First-principles data

PBE+D3(BJ) run on VW2MoS8 (space group P3m1) finished: density of states N(E) averaged over approximately EF ± 0.4 eV = 0.157 states/eV per atom, DOS spin polarization near EF = -22.48 %, max. atomic spin moment ms = 0.727 μB
DFT (PBEsol) run on K2BrI (space group P4/mmm) (remark: without LO-TO splitting) finished: highest phonon wavenumber at q = 0 (without LO–TO splitting) = 132 cm^-1
DFT (PBEsol) run on SiC (space group Cm) finished: minimum first-shell distance around Si = 1.833 angstrom, longest Si–X distance (X = first-shell neighbor) = 1.947 angstrom
PET-MAD-S 1.6 (machine-learned potential) run on SnSi2Ge3 (space group Cc) finished: θD from elastic constants = 340.1 K